Compound, Space group, Case, Functional, Remark, Result
tetragonal titanium trialuminide, I4/mmm, "Sn replacing Al, energetically preferred inequivalent site, rich-limit μ set by the bulk elements or by vacancies forming spontaneously, secondary compounds excluded", r²SCAN, not checked against measurements, heat of solution of bulk tin at the Ti-rich limit -0.21 eV; heat of solution of bulk tin at the Al-rich limit 0.37 eV
amorphous InSiO_x with In/Si = 5/1 (atomic ratio), -, -, r²SCAN, a learned potential made the glass; not checked against measurements, share of linked metal-oxygen polyhedra that share a corner 72 %; share of linked metal-oxygen polyhedra that share an edge 27 %; share of linked metal-oxygen polyhedra that share a face 1 %
an isolated pair of neutral Ru and Bi atoms, -, "lowest electronic state found, relative to the separate atoms", scalar-relativistic LDA, "not checked against measurements; lacks spin-orbit coupling, which matters here", interaction energy ΔE_int at 1.2 Å 129.4 eV; interaction energy ΔE_int at 1.3 Å 84.07 eV; interaction energy ΔE_int at 1.4 Å 53.73 eV; interaction energy ΔE_int at 1.5 Å 33.48 eV; interaction energy ΔE_int at 1.6 Å 20.13 eV; interaction energy ΔE_int at 1.8 Å 5.361 eV
wurtzite GaN, P63mc, "B on Ga's site next to a vacancy of N, in its lowest form at each charge", DD-r2SCAN, not checked against measurements, "lowest principal value of the force dipole tensor at defect charge q = +3, Fermi level at the top of the valence band (positive when it dilates the crystal) -9.2 eV; elastic dipole tensor, middle principal component, q = +3, E_F at VBM, positive if the defect expands the lattice 0.9 eV; largest principal value of the elastic dipole tensor in charge state +3 with the Fermi level at the VBM (positive for lattice expansion) 10.9 eV"
θ-Al2O3, C2/m, "vacancy of O, charge -1, spin 1/2, on the O site with 3 Al at a mean 1.79 Å, about Cs symmetry, nucleus: O with 4 Al at 1.80 to 2.00 Å, 1.96 Å from the atom with the most spin", HSE06, -, ¹⁷O HFC principal value A_ii (lowest in magnitude) -3.49 MHz; intermediate-magnitude principal value of the ¹⁷O hyperfine tensor -3.49 MHz; largest-magnitude principal value of the ¹⁷O hyperfine tensor -4.45 MHz; core-polarization contribution to the ¹⁷O isotropic hyperfine coupling constant 0.01 MHz
gas-phase dissociation TaF4(OSiMe3) → TaF3(OSiMe3) + F, -, -, PBE0-D3(BJ)//ωB97X-D3(BJ), not checked against measurements, 0 K bond dissociation energy 6.00 eV
wurtzite Al0.67Sc0.33N with 8.33% Ga on the cation sublattice, -, "(0001) film, ε_xx = ε_yy = -2%, single SQS cell (Al28Sc16Ga4N48)", r2SCAN+rVV10, -, "volume/cation 22.79 Å3; unit-cell c/a ratio 1.605; average internal cell parameter u, in units of c 0.3835; (σ_xx + σ_yy)/2 with z along the plane normal, tensile positive -6.4 GPa"
"aqueous-phase rupture of the Si–O linkage in Si(OSiH3)2(OH)-OSiH3, a cluster mimicking SiO2, by OH⁻ in the presence of N(CH3)4⁺", -, "associative mechanism, 3 additional explicit waters, preformed etchant complex at 1 mol/L", r2SCAN-D4/SMD//B3LYP-D4, this method missed its lab check, "effective activation Gibbs energy at 25 °C (maximum rise above the lowest preceding minimum, reactants included) 65.5 kJ mol⁻¹; log10 k (Eyring, per bond, k in s⁻¹, 25 °C, 1 M preassociated etchant) 1.3"
adsorbed AlCl2 on Mo(110), -, -, optB88-vdW//rev-vdW-DF2, "the same calculation in rev-vdW-DF2 missed its lab check; some starts fell apart, so it may be short-lived", "formation energy (reference species: Al(s), HCl(g), H2(g)) -3.98 eV"
atomic H adsorbed on Si-terminated C54-TiSi2(111) precovered with 7.3 Cl per nm², -, lateral cell area: 1.36 nm², r2SCAN+rVV10//rev-vdW-DF2, the same calculation in rev-vdW-DF2 missed its lab check on clean surfaces; the surface itself rearranges; the layer has a lower arrangement that the search missed; may include a further rebuilding of the surface, formation energy w.r.t. H2 gas -0.43 eV; coverage-induced change in adsorption energy from the clean surface (positive if weaker) -0.12 eV
Pca2₁ HfO2 with 12.5% Ce on the cation sites, -, "(001) film, +2% biaxial strain, Hf28Ce4O64 SQS cell, single domain, axis 1 = long axis, axis 3 ∥ P (fluorite reference)", r²SCAN, not checked against measurements, e33 piezoelectric coefficient -2.38 C m⁻²; e31 piezoelectric coefficient -3.78 C m⁻²; e32 piezoelectric coefficient -2.02 C m⁻²; e15 piezoelectric coefficient -0.66 C m⁻²; e24 piezoelectric coefficient 0.34 C m⁻²
α-cristobalite SiO2(101) surface with a single-silanol density of 4.9 nm⁻², -, "reaction O-HfCl3* + glycol → O-HfCl2(OCH2CH2OH)* + HCl (co-reactant's ligand exchange; following O-H* + HfCl4 → O-HfCl3* + HCl; the grafted Hf is bonded to one O and one OH of the surface), lateral cell area of 1.63 nm²", HSE06-D3(BJ)//r2SCAN+rVV10, r2SCAN+rVV10 missed its lab check on barriers; a lower path may exist, "ΔE‡ (from the adsorbed state) 0.82 eV; E_TS relative to separated reactants -0.67 eV; activation energy of the reverse reaction starting from the adsorbed products 0.11 eV; overall barrier height, largest energy difference between any state and a later, higher one, counting desorption 1.17 eV"
amorphous In-Ga oxide (In:Ga = 1:1), -, "In atom (bonded to 5 O; to 6 O without the defect; 3.92 Å from the defect) at an O vacancy (charge +2; the missing O was bonded to 1 In and 2 Ga; nearest metals In at 2.1 Å, Ga at 2.2 Å, Ga at 2.3 Å, Ga at 2.7 Å and Ga at 3.2 Å)", HSE06 on r2SCAN geometries, "such values missed their lab check, which had only other elements; a learned potential made the glass; includes a lasting rearrangement of the glass", ¹¹⁵In NMR quadrupolar coupling parameter C_Q -224 MHz
amorphous In-Ga oxide (In:Ga = 1:5), -, "Ga atom (bonded to 4 O; 2.72 Å from the defect) at interstitial H (charge -1; as a hydroxyl; nearest metals Ga at 2.5 Å, In at 2.6 Å, Ga at 2.7 Å, Ga at 3.0 Å and Ga at 3.1 Å)", HSE06 on r2SCAN geometries, "such values missed their lab check; a learned potential made the glass; metals trap two of the electrons, and in HSE06 such forms are almost never as stable as charge +1", gallium-71 quadrupolar coupling C_Q 12.4 MHz
bare ruthenium(0001), -, "reaction HfCl4 → HfCl3* + Cl* at a full inhibitor layer of diethyl sulfide (bound by Et2S → C2H5S* + C2H5*; 2.5 per nm²), less one molecule per cell,, 1.57 nm² surface unit cell, gas-phase pressure of 10 Pa", transition-state theory on rev-vdW-DF2//r2SCAN+rVV10, "not checked against measurements; an unconfirmed saddle; the product can fall back, so it assumes a further step that takes 1 s; with estimated vibrations", "log10(r_net / s⁻¹) per site at 150 °C, competing reactions neglected 1.1; log10(r_net / s⁻¹) per site at 250 °C, competing reactions neglected 1.0; log10(r_net / s⁻¹) per site at 350 °C, competing reactions neglected 0.9"
clean Si(111)-2×2 with adatoms, -, "gain peak (mostly the Si-H stretch of SiH bonded to four Si) in the infrared difference spectrum (after less before, reacting groups only, field normal to the surface, 20 cm-1 line width) of the step SiH4(g) → SiH3* + H* (at an adatom and the nearest rest atom (bare Si and bare Si)), A_cell = 1.5 nm²", r2SCAN+rVV10, the product may have lower forms, ω_harm 2119 cm⁻¹
BPSG with an atomic ratio B:P:Si = 3:2:14 (modeled as Si28B6P4O75), -, "reaction Si-O + NH3 → Si-NH2 + H-O of one molecule with one Si-O bond, representative scissile bond of 1.61 Å, attacked Si center 4-fold coordinated by O, departing O 2-fold by Si with a bond angle of 139°", r2SCAN+rVV10, the glass is a bond-switching model; a higher saddle may lie on the way, ZPE correction to the barrier measured from the separated reactants (free gas and empty glass) -0.01 eV
Y-substituted GaN in the rocksalt structure (Y cation-site fraction 41.7%), -, "fully relaxed, single Ga28Y20N48 SQS", LDA, not checked against measurements, unit-cell parameter a 4.556 Å
amorphous In-Zn mixed oxide with a molar In-to-Zn ratio of 1:5, -, "H atom (of a hydroxyl; nearest O at 0.970 and 2.47 Å; its O has Zn at 2.06 Å (which has 4 O), Zn at 2.07 Å (4 O), Zn at 2.09 Å (4 O)) at interstitial H (charge +1; as a hydroxyl; nearest metals Zn at 2.4 Å, Zn at 2.5 Å, Zn at 2.5 Å, Zn at 2.6 Å and Zn at 2.7 Å)", LAK on r2SCAN geometries, "such values missed their lab check, which had only other elements; a learned potential made the glass; includes a lasting rearrangement of the glass", ²H C_Q 0.293 MHz; asymmetry parameter of the nuclear quadrupole interaction 0.05
aqueous-phase peroxyacetic acid oxidation of the Si-H bond in a Si(GeH3)(SiH3)(OH)-H cluster representing SiGe, -, "3 further explicit waters, etchant at 1 mol/L, a second alternative to the lowest path found, one-step oxidation", ωB97M-V/SMD//B3LYP-D4, "this method missed its lab check; probably too high, as this functional overestimates saddles with a long O-O bond", "effective activation Gibbs energy at 25 °C (maximum rise above the lowest preceding minimum, reactants included) 130.5 kJ mol⁻¹"
Al_Ni substitutional defect at the Σ5 (210)[001] symmetric tilt GB in NiSi2 (fluorite), -, "Ni-site substitution at the site of greatest compression, GB area per solute 1.30 nm²", r²SCAN, not checked against measurements, segregation energy from substitutional solution in the NiSi2 bulk (negative when the solute is bound) -0.03 eV
polar orthorhombic (Pca21) ZrO2 with Si on 6.25% of the cation sites, -, "clamped to the polar phase's (001) plane at -3% biaxial strain, in its own lowest orientation, one quasi-random Zr30Si2O64 cell", r2SCAN+rVV10, -, effective coordination number of Si 4.8; average length of bonds to Si 1.732 Å; effective coordination number of Zr 6.4; average length of bonds to Zr 2.127 Å; effective coordination number of O 3.0; average length of bonds to O 2.079 Å
cubic tungsten, Im-3m, "free-standing 0.67 nm thick (110) film, 3 layers of atoms, upper face decorated with ordered nitrogen adatoms at an areal density of 7 nm⁻²", PBEsol on rescaled r2SCAN geometries, -, Fermi-level DOS normalized per conductor atom 0.654 states/(eV atom)
0°-twist heterobilayer with CdBr2 above InSe shifted laterally from AbbA BcA to AbbA CaB stacking, -, "site letters run upward, cations lowercase and anions uppercase, layers constrained to equal in-plane lattice constants", optB86b-vdW, not checked against measurements; sensitive to the choice of valence shells, interlayer binding energy (in AbbA CaB stacking) 16.82 meV/Å²; sliding barrier (out of AbbA CaB stacking) 16.37 meV per unit cell; sliding barrier per area (out of AbbA CaB stacking) 1.180 meV/Å²; sliding barrier (out of AbbA BcA stacking) 15.86 meV per unit cell; peak interlayer shear stress (out of AbbA CaB stacking) 263 MPa
gaseous GaMe(OAc), -, name: (acetato)(methyl)gallium, ωB97M-V//ωB97X-D3(BJ), -, energy of the optimised cation relative to the vertically ionised molecule -1.31 eV; change in anion energy upon geometry optimization from the neutral structure -0.59 eV
gas-phase reaction Sc(NMe2)3 + NH3 → Sc(NH2)(NMe2)2 + HNMe2, -, -, CCSD(T)//PBE0-D3(BJ), not checked against measurements; the saddle lies below the separated products; the reactants first form a complex; the barrier from the reactants' complex may be much higher, single-step enthalpy barrier at 298 K from separated reactants -58.2 kJ mol⁻¹
oxygen vacancy in 4:1:1 amorphous In-Ga-Zn oxide (In:Ga:Zn cation ratio), -, "simulation cell of 174 atoms, sample ID 4, Fermi level at the conduction band bottom, energies vs. ½O2", HSE06, a learned potential made the glass; not checked against measurements; corrected for the glass's own relaxation, "site-minimum formation energy, charge +2 0.97 eV"
"PH3 adsorbed on a free monolayer of MoS2, with one top S in 16 missing", -, "coverage 0.72 per nm², intact", HSE06-D3//r2SCAN+rVV10, not checked against measurements, "energy of adsorption, negative when adsorption is favorable -0.38 eV"
gaseous IrHF3, -, name: trifluorohydridoiridium, B2GP-PLYP-D3(BJ)//ωB97X-D3(BJ), not checked against measurements, ionization energy without geometry relaxation 10.81 eV; adiabatic ionization potential 10.11 eV; vertical electron affinity (VEA) 2.45 eV; adiabatic EA 3.76 eV; vertical detachment energy (VDE) of the anion 4.47 eV
gas-phase dissociation ZnPh2 → ZnPh + Ph, -, -, r2SCAN-D4//ωB97X-D3(BJ), not checked against measurements, 0 K bond dissociation energy 3.30 eV
gas-phase dissociative ionization e⁻ + InMe3(py) → InMe3 + pyridine⁺ + 2 e⁻, -, py: pyridine, PBE0-D3(BJ)//ωB97X-D3(BJ), not checked against measurements, 0 K thermochemical limit for the reaction 9.65 eV
CH3CH(CH3)NCH2 adsorbed on Ni(111), -, -, optB88-vdW//rev-vdW-DF2, the same calculation in rev-vdW-DF2 missed its lab check on binding energies, "G_ads (harmonic), 10 Pa, 200 °C -0.12 eV; G_ads (harmonic), 10 Pa, 300 °C 0.16 eV; G_ads (harmonic), 10 Pa, 400 °C 0.44 eV"